Crystal  Space group  Theory  Result
ZrMnN  P4/nmm, #129  r2SCAN+rVV10  formation energy -1.28 eV/atom
TaCrAlO6  P4_2nm, #102  r2SCAN+U  formation energy -2.84 eV/atom
Au3CsO4  C2/m, #12  DFT (r2SCAN)  total magnetic moment per atom 0.00 μ_B/atom
CoZnSe2  R3m, #160  DFT (r2SCAN)  calculated density 5.32 g/cm^3; E_hull (compound itself excluded from the hull) 8 meV atom⁻¹; cohesive energy E_c 3.38 eV/atom